Calculated properties

[HSE06 on r2SCAN geometries] amorphous InGaZnO4 (cooled at 3 K/ps), In atom (bonded to 6 O; 3.25 Å from the defect) at an O vacancy (charge +2; the missing O was bonded to 3 Ga; nearest metals Ga at 1.7 Å, Ga at 2.1 Å, Ga at 2.7 Å, Ga at 2.7 Å and In at 3.3 Å) (remark: such values missed their lab check, which had only other elements; a learned potential made the glass; includes a lasting rearrangement of the glass): C_Q(¹¹⁵In) = -145 MHz
[CCSD(T)//PBE0-D3(BJ)] the gas-phase reaction AsH2(OEt) → AsH + EtOH (remark: not checked against measurements; the products need a change of spin): single-step enthalpy barrier at 298 K = 208.5 kJ/mol
[HSE06] Sb-for-Se substitution in a freestanding 1T-phase PtSe₂ monolayer (remark: such values missed their lab check): acceptor ionization energy (0/−) = 0.82 eV, (0/−) level's depth below the conduction band minimum = 1.16 eV, defect level ε(0/-1) with respect to the vacuum level = -5.31 eV
[RPBE on rescaled r2SCAN geometries] cubic gold in #225, freestanding nanowire (growth direction [100], diameter 0.47 nm), periodic cell of 4 atoms, current parallel to the wire, at 300 K (remark: not checked against measurements): ballistic quantum conductance at ΔEF = -0.2 eV = 2.94 G₀, ballistic quantum conductance at ΔEF = -0.1 eV = 2.99 G₀, ballistic quantum conductance at ΔEF = +0.1 eV = 3.00 G₀, ballistic quantum conductance at ΔEF = +0.2 eV = 3.02 G₀
[HSE06] low quartz (silica), C_O-As_Si complex, q = 0, S = 1/2, approximately C1 symmetry: summed spin population Σρ(As) = 0.02 electrons, summed spin population Σρ(C) = 0.72 electrons, summed spin population Σρ(O) = 0.21 electrons, summed spin population Σρ(Si) = 0.04 electrons
[transition-state theory on rev-vdW-DF2//r2SCAN+rVV10] a-HfO₂ slab with 6.7 surface OH per nm², tetrakis(dimethylamido)hafnium adsorbed on a full inhibitor layer of hexamethyldisilazane (bound by SiMe3(NHSiMe3) + H* → SiC3H9* + SiC3H11N; 2.5 per nm²), 1.19 nm² supercell (remark: not checked against measurements; one patch of a glass that a learned potential made; with estimated vibrations): common logarithm of k_des in s⁻¹ for the molecularly adsorbed species leaving intact at 150 °C = 12.3
[r2SCAN-D4/SMD//B3LYP-D4 with 12 explicit outer waters] formation of the [Ti(OH)₄(H₂O)₂]⁻ anion by H⁺ release from aqueous [Ti(OH)₃(H₂O)₃] (remark: the same calculation in ωB97M-V/SMD missed its lab check; the method's mean absolute error on like measurements is 2.6 log units): pKa (25 °C) = 9.9
[r2SCAN+rVV10] O vacancy in the vicinity of the a-SiO₂/a-HfO₂ interface, 1.2 Å into the amorphous HfO2 from interface 1, total charge 0, reaction: the O vacancy + H2 → 2 H on its cations (remark: one path at one site in one model; the H2 is bound to the site; not checked against measurements): Ea (forward) = 0.09 eV, reverse reaction barrier = 1.87 eV, ΔE = E_final − E_initial = -1.78 eV
[PBE0-D3(BJ)] gas-phase reaction InH2(NEt2) → InH3 + EtN=CHMe (remark: not checked against measurements): heat of reaction at 298 K (ΔH, negative if exothermic) = 96.0 kJ/mol, reaction entropy at 298 K and 1 bar = 156 J/(mol K)
[RPBE//rev-vdW-DF2] CHCNCH_ads on ruthenium (10-11) (remark: the same calculation in rev-vdW-DF2 missed its lab check): formation energy taking CH₄(g), NH₃(g) and H₂(g) as reference states = 4.92 eV
[r2SCAN] indium zinc oxide (amorphous, 1 In per 3 Zn), O atom (bonded to 4 Zn; 3.43 Å from the defect) at an O vacancy holding one H (charge +1; as H on metal; the missing O was bonded to 1 In and 3 Zn; nearest metals Zn at 1.9 Å, In at 2.1 Å, Zn at 2.3 Å, Zn at 2.8 Å and Zn at 3.2 Å) (remark: such values missed their lab check; a learned potential made the glass): C_Q(¹⁷O) = -1.76 MHz, η (EFG) = 0.80
[r2SCAN-D4/SMD//B3LYP-D4 with 12 explicit outer waters] reaction [Cd(H₂O)₇]²⁺ + C₂H₈N₂ ⇌ [Cd(C₂H₈N₂)(H₂O)₄]²⁺ + 3 H₂O in aqueous solution, ligand, in any protonation state: ethylenediamine (remark: the same calculation in ωB97M-V/SMD missed its lab check; the method's mean absolute error on like measurements is 1.9 log units; a structure keeps a stray imaginary mode): log10 of the complex formation constant at 25 °C = 7.9